First-principles data

Rb2Ti4O9 in C2/m, (001) surface; r2SCAN+U; γ_surf 0.55 J m⁻²